DFT results

Calculations on copper manganese vanadium oxide (CuMnVO4) (space group #63) (element: Mn) with r²SCAN+U+V (U and V by linear response) yield a largest moment of an atom by r2SCAN+U+V of 4.28 μB.

With r²SCAN+U+V (U and V by linear response), we obtain for Mn2CaO4 marokite (element: Mn) a largest moment of an atom by r2SCAN+U+V of 3.40 μB.